First-principles data

formula & space group & functional & result \\
\hline
La4Pt2Ga5 & P2/m & r2SCAN & PDOS(E$_F$) of lanthanum 5d orbitals per eV per atom of La 0.78; PDOS(E$_F$) of lanthanum 4f orbitals per eV per atom of La 0.11; PDOS(E$_F$) of platinum 5d orbitals per eV per atom of Pt 0.16; PDOS(E$_F$) of gallium 4s orbitals per eV per atom of Ga 0.036; PDOS(E$_F$) of gallium 4p orbitals per eV per atom of Ga 0.53 \\
lanthanum nickel oxide La$_{16}$Ni$_8$O$_{33}$ & I$\bar{4}$ & r2SCAN+U & 2p orbital population per O atom (occupied states) 4.9; centre of gravity of the occupied O 2p states with respect to the Fermi energy -3.00 eV \\
MnF3 & C2/c & r2SCAN+U & principal EFG component V$_{zz}$ at the Mn site -4.40 ×10²¹ V/m²; η of the EFG at Mn 0.83; magnitude of e²qQ/h at the Mn site 35.1 MHz; max. NQR freq. (Mn) 9.56 MHz \\
La-Ag-Au compound La$_8$Ag$_2$Au & C2/m & r2SCAN & NN La–Ag separation 3.01 Å; NN La–Au separation 3.20 Å \\
sodium magnesium iron fluoride NaMgFeF$_6$ & P321 & r2SCAN+U & cell volume per atom 12.2 Å³/atom \\
Ag4AuAl & Cmmm & r2SCAN & DOS at E$_F$ 0.27 per eV per atom \\
Zr3GeCN & P-3m1 & r2SCAN & PDOS(E$_F$) of zirconium 4d orbitals per eV per atom of Zr 0.49; PDOS(E$_F$) of germanium 4s orbitals per eV per atom of Ge 0.014; PDOS(E$_F$) of germanium 4p orbitals per eV per atom of Ge 0.20; PDOS(E$_F$) of carbon 2p orbitals per eV per atom of C 0.052; PDOS(E$_F$) of nitrogen 2p orbitals per eV per atom of N 0.089 \\
Ti-Rh-Pd compound Ti$_2$Rh$_3$Pd$_3$ & Pmmm & r2SCAN & cell volume per atom 14.3 Å³/atom \\
Ni3Pt2 & I4/mmm & r2SCAN & logarithmic derivative of the magnetic moment with respect to volume 0.82; B 229 GPa \\
potassium radium uranium oxide K$_3$Ra$_2$UO$_6$ & C2/m & r2SCAN+U & calculated bandgap 2.15 eV \\
Li2NbF6 & P-31m & r2SCAN & bulk modulus 64 GPa \\
C$_{14}$H$_8$Cd$_3$N$_{10}$S$_6$ & P$\bar{1}$ & r2SCAN+rVV10 shifted to the HSE06 gap & static refractive index n(0) 1.86; optical permittivity ε$_{opt}$ 3.45; 589 nm refractive index 1.91; double refraction at long wavelengths 0.452; 589 nm birefringence 0.495; Abbe number 23 \\